Crystal; Functional; Incompressibility [GPa]
cubic trisodium antimonide; DFT-r2SCAN; 24